1. C1 Ge2 Si1 [Pmm2], (001) plane strained biaxially by -1.5%: r²SCAN+D3(BJ)-ATM (remark: doubtful: the k-mesh, or the interpolation on it, may be too coarse) average volume per atom 15.5 Å3/atom